{"formula": "VTaO₂Se₂", "sg": "Cmmm, orthorhombic", "xc": "PBEsol", "cell volume per atom [Å3/atom]": 15.4}
{"formula": "La₂AlRuO₆", "sg": "P4/mmm, tetragonal", "xc": "LAK", "cell volume per atom [Å3/atom]": 12.0}